When the etch step *AlBr + *Br → AlBr2(g) (the Al is an adatom, and takes Br from the terrace) on Al(111) with a terrace Br density of 3.6 per nm² (1.10 nm² cell) is calculated with RPBE//r2SCAN+rVV10 (remark: not checked against measurements; another form of the site takes a further ligand with no barrier; the open-shell product is less sure; the saddle may be that of another motion), the overall energy barrier, desorption included (largest energy rise from any state to any later state) is 1.44 eV.
When inward diffusive transport of O at the mixed Al–Sc termination of Al3Sc(111) (the most weakly bound atom of an adsorbed layer of 4.6 O atoms/nm² (4 per cell), with the others left on the surface, from its most stable site up to 2.15 Å deep to that 2.15 to 4.3 Å deep) is calculated with BEEF-vdW on rescaled rev-vdW-DF2 geometries (remark: not checked against measurements; a lower route may have been missed), the effective barrier for the overall process, ZPE not included is 1.16 eV.
We ran RPBE on rescaled rev-vdW-DF2 geometries on O diffusion toward the bulk at the Si-terminated NiSi2(111) surface (2.0 O atoms/nm², from its most stable site up to 2.58 Å deep to that 2.58 to 5.16 Å deep) (remark: not checked against measurements) and found that its effective barrier for the overall process, ZPE not included is 1.19 eV.
We ran r2SCAN+rVV10 on the etch step *Ti + *OH + HCl(g) → *Ti-Cl + H2O(g) (HCl turning OH into H2O, with its Cl going to Ti; once the site has reacted with 1 HCl) on TiO2 termination of the clean tetragonal SrTiO3(001) surface (1.21 nm² cell) (remark: not checked against measurements; a barrierless path may exist; a better way to the gas may need less; the barrier may be largely the molecule's release from another site) and found that its overall energy barrier, desorption included (largest energy rise from any state to any later state) is 1.34 eV.
We ran r2SCAN+rVV10 on rescaled rev-vdW-DF2 geometries on S penetration into Rh(111) (1.8 S atoms/nm², from its most stable site on the surface to that up to 2.15 Å deep) (remark: not checked against measurements; the slab may have a lower magnetic state; the saddle leads to a state with a displaced host atom) and found that its effective barrier for the overall process, ZPE not included is 2.69 eV.
When N penetration into Mo(110) (1.8 N atoms/nm², from its most stable site up to 2.15 Å deep to that 2.15 to 4.3 Å deep) is calculated with rev-vdW-DF2, the effective barrier for the overall process, ZPE not included is 1.54 eV, the shift in activation energy due to zero-point vibrations is -0.01 eV and the pre-exponential factor at 300 °C is 5.8e+12 s⁻¹.
When the ligand transfer F* + BCl3 → Cl* + BFCl2, which hands Cl to a top Al atom (originally bonded to 3 O and 3 F; already with 1 Cl in place of as many F) on fluorinated α-Al2O3(0001) with 15.3 F/nm² (1.37 nm² cell) is calculated with r2SCAN+rVV10 (remark: this method missed its lab check on barriers; a surface atom is also pulled from its site; the product has a lower form), the overall energy barrier, desorption included (largest energy rise from any state to any later state) is 2.43 eV.
We ran rev-vdW-DF2//r2SCAN+rVV10 on the ligand transfer F* + BBr3 → Br* + BFBr2, which hands Br to a top Hf atom (originally bonded to 5 F and 3 O) on m-HfO2(-111) fluorinated to 18.3 F per nm² (1.31 nm² cell) (remark: r2SCAN+rVV10 missed its lab check on barriers; a lower path may exist; a surface atom is also pulled from its site; the product has a lower form; the starting site has a lower form; the surface is metastable, as it has a lower form) and found that its overall energy barrier, desorption included (largest energy rise from any state to any later state) is 0.73 eV.